Simulation summary

crystal & symmetry & system & functional & result \\
\hline
BaRuGa₃ & Pm-3m & - & DFT-PBEsol & cell volume per atom 22.1 Å^3/atom \\
cerium vanadium nitride (CeVN$_2$) & #59 & neutral N vacancy & DFT-r2SCAN & vacancy-induced Δμ$_{tot}$ 0.00 μB \\